Calculations on monoclinic TaLa5N6 in C2/m with DFT (r2SCAN) yield an absorption of a small sphere in water (400 to 700 nm) of 9.4 μm²/μm³ and an absorption of a small sphere in water (700 to 1350 nm) of 18 μm²/μm³. With DFT (r2SCAN), we obtain for Sc3RhC4 in C2/m an absorption of a small sphere in water (400 to 700 nm) of 14 μm²/μm³ and an absorption of a small sphere in water (700 to 1350 nm) of 5.8 μm²/μm³. With r²SCAN+rVV10, we obtain for rhombohedral URbSeS in R3m an absorption of a small sphere in water (400 to 700 nm) of 2.9 μm²/μm³ and an absorption of a small sphere in water (700 to 1350 nm) of 8.9 μm²/μm³. Calculations on orthorhombic Au3SiBi in Imma with DFT (r2SCAN) yield an absorption of a small sphere in water (400 to 700 nm) of 14 μm²/μm³ and an absorption of a small sphere in water (700 to 1350 nm) of 4.2 μm²/μm³. Calculations on tetragonal Zn2Rh3W in P4/mmm with DFT (r2SCAN) yield an absorption of a small sphere in water (400 to 700 nm) of 13 μm²/μm³ and an absorption of a small sphere in water (700 to 1350 nm) of 4.8 μm²/μm³. Calculations on tetragonal BiY2O2 in I4/mmm with DFT (r2SCAN) yield an absorption of a small sphere in water (400 to 700 nm) of 27 μm²/μm³ and an absorption of a small sphere in water (700 to 1350 nm) of 2.9 μm²/μm³. Calculations on Sm3Rh2 in R-3 with DFT (r2SCAN) yield an absorption of a small sphere in water (400 to 700 nm) of 12 μm²/μm³ and an absorption of a small sphere in water (700 to 1350 nm) of 4.7 μm²/μm³. With DFT (r2SCAN), we obtain for orthorhombic AlAuDy in Pnma an absorption of a small sphere in water (400 to 700 nm) of 22 μm²/μm³ and an absorption of a small sphere in water (700 to 1350 nm) of 5.6 μm²/μm³. With DFT (r2SCAN), we obtain for monoclinic GaIn3Ca in C2/m an absorption of a small sphere in water (400 to 700 nm) of 9.8 μm²/μm³ and an absorption of a small sphere in water (700 to 1350 nm) of 2.6 μm²/μm³. Calculations on orthorhombic CrZrB2 in Amm2 with DFT (r2SCAN) yield an absorption of a small sphere in water (400 to 700 nm) of 13 μm²/μm³ and an absorption of a small sphere in water (700 to 1350 nm) of 3.5 μm²/μm³. Calculations on Sc5Cu2Al4 in Pbam with DFT (r2SCAN) yield an absorption of a small sphere in water (400 to 700 nm) of 17 μm²/μm³ and an absorption of a small sphere in water (700 to 1350 nm) of 5.2 μm²/μm³. With DFT (r2SCAN), we obtain for Ni7AlSb2As2 in I4/mmm an absorption of a small sphere in water (400 to 700 nm) of 17 μm²/μm³ and an absorption of a small sphere in water (700 to 1350 nm) of 3.2 μm²/μm³.